First-principles data

At the CCSD(T)//ωB97X-D3(BJ) level, the gas-phase dissociative ionization e⁻ + EtCpH → C7H9 (SMILES C[CH]C1=CC=CC1) + H⁺ + 2 e⁻ (parent molecule: 1-ethylcyclopentadiene) shows a thermodynamic energy threshold E$_{thr}$ at 0 K of 16.99 eV.

According to ωB97M-V/SMD//B3LYP-D4 with 12 explicit outer waters, the equilibrium C$_4$H$_5$O$_6$⁻(aq) ⇌ C$_4$H$_4$O$_6$²⁻(aq) + H⁺(aq) (ligand, in any protonation state: L-tartrate) (remark: the method's mean absolute error on like measurements is 1.1 log units) has a negative base-10 logarithm of the acid dissociation constant at 25 °C of 4.5 and a ΔG°_rxn(25 °C) of 25.8 kJ mol⁻¹.

According to r²SCAN+rVV10, the reaction BCl3(g) + H* → BCl2* + HCl(g) (exchange with a surface group; the two bonds swap partners) at a surface Ge atom on H-covered Ge(001)-2×1 (2.56 nm² cell) has a length of the newly formed B-Ge bond in the product of 2.04 Å.

At the DFT (r2SCAN) level, antipolar orthorhombic (Pbca) ZrO2 with La on 3.12% of the cation sites, Gd on 3.12% of the cation sites and compensating vacancies on 1.56% of the O sites (stress-free, one quasi-random Zr30LaGdO63 cell) (remark: not checked against measurements) shows a minimum pseudocubic lattice parameter of 5.066 Å, a middle pseudocubic lattice parameter of 5.135 Å and a maximum pseudocubic lattice parameter of 5.292 Å.

According to LC-ωPBE-D3(BJ)/SMD//B3LYP-D4, Ge-H scission by H2O (aq., GeH(SiH$_3$)F-H cluster for SiGe) (in neat water with 3 additional explicit waters, associative route) (remark: this method missed its lab check; no saddle was found, so a constrained structure stands in for it) has a Gibbs free energy of the first transition state (Ge-O bond formation) relative to the separated reactants at 25 °C of 22.1 kJ mol⁻¹.

At the RPBE level, the Ni vacancy on Si-terminated MnP-type NiSi(101) (top atoms shifted to the lowest form found in the cut's own cell) (remark: not checked against measurements; may depend on the cell's size; this form of the face wouldn't be stable in equilibrium) shows an effective formation energy (stoichiometric bulk reference, 300 °C) of -0.17 eV.

At the PBEsol + dilute-defect thermodynamics level, Al3Y (P63/mmc) (0.2 at.% excess Y) (remark: the same calculation in r2SCAN missed its lab check on diffusion in compounds) shows an effective E$_a$ of diffusion by the Al vacancy mechanism at 300 °C, basal plane, sum of formation and migration energies of 2.82 eV, an E$_a$ = E$_f$ + E$_m$ for diffusion in the ab plane mediated by Al antisite-vacancy pairs at 300 °C, effective value of 10.80 eV, an E$_a$ = E$_f$ + E$_m$ for diffusion in the ab plane mediated by Y antisite-vacancy pairs at 300 °C, effective value of 2.33 eV and a Q$_{eff}$ (E$_f$ + E$_m$) for diffusion via Al interstitials, ⊥ c, 300 °C of 3.92 eV.

According to RPBE//rev-vdW-DF2, the surface step CH$_2$CCHC(CH$_2$)O* + O* → CH$_2$C(O)CHCCH* + OH* on the (110) face of molybdenum (remark: a lower minimum lies just before the saddle) has a barrier height from the separately adsorbed reactants of 1.30 eV.

According to harmonic transition-state theory on rev-vdW-DF2, the dissociation of adsorbed BH$_3$ into adsorbed BH$_2$ and H on Cl-precovered Rh(111) (7.0 Cl atoms per nm²) (lateral cell area: 1.01 nm²) (remark: this method missed its lab check on clean surfaces' barriers) has a log10 of the site-normalized backward rate constant in s⁻¹ at unit coverages, 300 °C of 10.0.

At the HSE06-D3//r²SCAN+rVV10 level, pyridine adsorbed on Si0.5Ge0.5(100)-(2×1), with one H on each dimer atom (coverage 0.82 per nm², intact) (remark: not checked against measurements; one random arrangement of the alloy) shows an adsorption energy (negative if bound) of -0.37 eV.

According to LAK on r²SCAN geometries, an In atom (bonded to 6 O; to 5 O without the defect; 3.84 Å from the defect) at an O vacancy (charge +2; the missing O was bonded to 3 In and 1 Zn; nearest metals In at 2.1 Å, In at 2.2 Å, Zn at 2.4 Å, In at 2.8 Å and Zn at 3.5 Å) in amorphous In-Ga-Zn oxide (In:Ga:Zn = 1:1:2) (remark: such values missed their lab check, which had only other elements; a learned potential made the glass; includes a lasting rearrangement of the glass) has a C_Q(¹¹⁵In) of 156 MHz.

According to hybrid DFT (HSE06), a threefold-coordinated Ga atom with one dangling bond and three As neighbours, near the interface between HfO$_2$ and GaAs(110) (0.9 Å into the GaAs from interface 2, the lower (110) face of GaAs against HfO2, Fermi level at the VBM of GaAs, against H2 molecules) (remark: one site in one model; not checked against measurements) has a defect formation energy at charge +1, measured from the H-passivated configuration of the site of -0.34 eV, a defect formation energy at charge 0, measured from the H-passivated configuration of the site of 0.77 eV and a defect formation energy at charge -1, measured from the H-passivated configuration of the site of 1.91 eV.

At the r²SCAN+rVV10 level, the removal of one surface atom as Ta(g) on initially bare cubic TaN(100), after replacing 10.4 N per nm² by O (A = 0.77 nm² per surface cell) (remark: not checked against measurements; a rebuilt layer, which a real surface needn't reach; an upper bound; the starting surface has a lower form) shows a lowest removal energy found among the sites, with any ligands supplied by the surface of 11.51 eV.

According to r²SCAN+rVV10, 4H hexagonal AgTaO3 (stress-free, space group P-62c) (remark: not checked against measurements; the 4H hexagonal cell's phonons weren't tested) has an average Ag–ligand bond length of 2.257 Å, an Ag effective coordination number of 3.3, an average Ta–ligand bond length of 1.988 Å and a Ta effective coordination number of 5.9.

At the ωB97M-V//ωB97X-D3(BJ) level, the gas-phase reaction between WO$_2$Cl$_2$ and HCl yielding the addition product WO(OH)Cl$_3$ (remark: not checked against measurements) shows a reaction enthalpy ΔH$_r$ (298 K) of -34.7 kJ mol⁻¹, a free enthalpy of reaction Δ$_r$G at 100 °C and 1 bar of 16.6 kJ mol⁻¹, a free enthalpy of reaction Δ$_r$G at 200 °C and 1 bar of 30.7 kJ mol⁻¹, a free enthalpy of reaction Δ$_r$G at 300 °C and 1 bar of 44.8 kJ mol⁻¹ and a free enthalpy of reaction Δ$_r$G at 400 °C and 1 bar of 58.7 kJ mol⁻¹.

According to PBEsol (partly with r²SCAN force constants) + T-matrix, Si on B's site in zinc-blende BP (F-43m) (charge +1) (remark: not checked against measurements) has a ν$_{res}$ for phonon scattering of 6.3 THz.